Calculated properties

| formula | symmetry | case | functional | remark | result |
|---|---|---|---|---|---|
| TiNb2Mo3 | Amm2 | - | DFT-PBEsol | without LO-TO splitting | highest-frequency Γ mode without LO–TO splitting 285 cm⁻¹ |
| Cd2HgS2Te (100) surface | I-4m2 | d_slab = 4.3 Å | DFT-HSE06 | - | calculated band gap 1.98 eV |
| Cd2AlBiO6 | R3 | substitutional Zn on the Cd site (site 2 of 2), substituted fraction x = 1/8 | DFT-HSE06 | - | energy of substitution -0.32 eV |
| Ru2Co8In5Ga | I4/mmm | - | PET-OMat-S (machine-learned potential) | - | Hill-averaged shear modulus GH 49.89 GPa; E_Hill 133.6 GPa; highest zone-center phonon frequency of the computed cell 237.3 cm⁻¹; energy relative to the composition-weighted average of RuCo4Ga3 and RuCo4In3 in their P4/mmm forms 19.90 meV per atom; Poisson's ratio from the Hill-averaged bulk and shear moduli 0.339; longitudinal sound speed in the polycrystalline material 4.635 km/s |
| CuAl2-type Ta2Ni | - | - | mBEEF | - | density of states within about 0.2 eV of the Fermi energy 0.976 states/eV per atom |
| Sc4PtZn2Ga | R-3m | substitutional Hf on the Sc site (8-fold site), substituted fraction x = 1/16 | r2SCAN+SOC | doubtful: it includes the strain energy of another functional's geometry | energy of substitution 0.55 eV |
| Sc2SiSe (001) surface | Cmcm | d_slab = 7.4 Å | DFT-HSE06 | - | vacuum work function 3.41 eV |
| copper(I) tetracyanoborate (CuBC4N4) | P-43m | substitutional Cd on the B site, substituted fraction x = 1/4 | DFT-PBEsol | - | total spin magnetic moment of the cell 1 μB; largest single-site spin moment (m_max) 0.189 μB |
| Mn2Pd4SnSb | R-3m | - | DFT-PBEsol | - | density of states within about 0.4 eV of the Fermi energy 0.483 states/eV per atom; spin polarisation in the vicinity of the Fermi level -14.83 %; largest single-site spin moment (m_max) 3.972 μB |
| YScAgCu (110) surface | P4mm | d_slab = 7.2 Å | DFT-r2SCAN | - | density of states within about 0.2 eV of the Fermi energy 0.822 states/eV per atom |
| Ba3MoWO9 | R3c | - | DFT-r2SCAN | - | me* 3.72 m₀ |
| RbAmCO5 | P63/mmc | neutral vacancy on the O sublattice (3-fold site), 48-atom cell, μi = μi(pure element) | DFT-HSE06 | doubtful: it includes the strain energy of another functional's geometry | energy of formation 4.61 eV |
| ReOF2 | - | substitutional Bi on the Re site in a sheet, substituted fraction x = 1/8 | DFT-PBEsol | doubtful | conduction band minimum below the vacuum level 6.88 eV |
| PtPdTe3Se | P3m1 | sheet, 1 layer | MS-B86bl | doubtful: it includes the strain energy of another functional's geometry | formation energy -0.35 eV per atom |
| InSbTe2 (10-10) surface | R-3m | d_slab = 7.7 Å | WC | - | conduction band minimum below the vacuum level 3.98 eV |
| cesium manganese tribromide (CsMnBr3) | P63/mmc | (10-10)-oriented surface, d_slab = 13.1 Å | HISS | not the ground state | ionization potential (IP) 6.40 eV |